| Crystal | Symmetry | Case | Method | Result |
|---|---|---|---|---|
| B2 NiMn | - | -2% uniaxial strain along [001] | DFT (PBEsol) | net magnetic moment 2.14 μB/atom |
| SrCaPd<sub>2</sub>Ga<sub>4</sub>Si<sub>2</sub> | C2 | - | HSEsol | calculated band gap 0.00 eV |
| C<sub>2</sub>H<sub>6</sub>Se<sub>6</sub> | P2<sub>1</sub>/c | at 2 GPa | rVV10 | volume 16.2 Å³/atom |
| C<sub>8</sub>H<sub>20</sub>AsLiO<sub>4</sub> | C2/c | at 12 GPa | LDA+SOC | largest spin moment on one atom 0.339 μB; largest orbital moment on one atom, in size 0.012 μB |